DFT results

[DFT (r2SCAN)] Bi3InTa4O16 in P2, (0 0 1) facet: specific surface energy = 0.9 J/m^2
[DFT (r2SCAN)] Sc5O7 in C2/m, (1 0 1) facet: specific surface energy = 1.3 J/m^2
[DFT (r2SCAN)] W7Mo24Zn in Fm-3m, (1 1 1) facet: specific surface energy = 3.3 J/m^2
[DFT (r2SCAN)] Rb3Ge4 in P-4, (001) surface: specific surface energy = 0.2 J/m^2
[DFT (r2SCAN)] MgScAlO4 in P2/m, (0 0 1) facet: specific surface energy = 0.6 J/m^2
[DFT (r2SCAN)] Ba8W7N24Te in P1, (1 0 0) facet (remark: may be polar): specific surface energy = 0.5 J/m^2
[r²SCAN+rVV10] Zn3TeSe2 in P3m1, (11-20) facet: specific surface energy = 0.5 J/m^2
[DFT (r2SCAN)] Ba5Cr5O14 in P-3m1, (10-10) facet: specific surface energy = 0.9 J/m^2
[DFT (r2SCAN)] ZrVW in Imma, (0 3 1) facet: specific surface energy = 2.6 J/m^2
[r²SCAN+rVV10] La4Ni2Ru in I-42d, (100) surface, no spin: specific surface energy = 1.0 J/m^2
[DFT (r2SCAN)] Sc2Zr3N4 in C2/m, (010) surface: specific surface energy = 1.5 J/m^2
[DFT (r2SCAN)] Sc4O5 in I4/m, (001) surface: specific surface energy = 1.1 J/m^2
[DFT (r2SCAN)] Mn2VGa in Fm-3m, (331) surface: specific surface energy = 1.9 J/m^2
[DFT (r2SCAN)] Sc2Mo in P2_1/m, (0 0 1) facet: specific surface energy = 0.9 J/m^2
[DFT (r2SCAN)] ZnIn2O4 in P4122, (110) surface: specific surface energy = 1.0 J/m^2
[r²SCAN+rVV10] InSn2Bi in I-42d, (1 1 2) facet: specific surface energy = 0.5 J/m^2
[DFT (r2SCAN)] LiPdAl2 in Fm-3m, (111) surface: specific surface energy = 1.2 J/m^2
[DFT (r2SCAN)] Gd3InO in Pm-3m, (1 1 0) facet: specific surface energy = 1.2 J/m^2
[DFT (r2SCAN)] Cr5Si3 in I4/mcm, (1 1 2) facet: specific surface energy = 1.9 J/m^2
[DFT (r2SCAN)] β′-molybdenum(VI) oxide in P2_1/c, (0 1 0) facet: specific surface energy = 0.3 J/m^2
[DFT (r2SCAN)] double perovskite Ba2YSbO6, (2 1 0) facet: specific surface energy = 1.4 J/m^2
[DFT (PBEsol)] ordered In0.5Al0.5O in R-3m, (0001) facet: specific surface energy = 0.6 J/m^2
[DFT (r2SCAN)] LaCo4B in P6/mmm, (20-21) facet: specific surface energy = 1.8 J/m^2
[r²SCAN+rVV10] SbTe2F6 in P-1, (0 1 1) facet: specific surface energy = 0.2 J/m^2